DFT results

Q: What does DFT (PBE) give for a (100)-oriented γ-TiCu surface in P4/nmm (7.7 Å film) (remark: doubtful: it includes the strain energy of another functional's geometry)?
A: The surface energy is 1.98 J/m².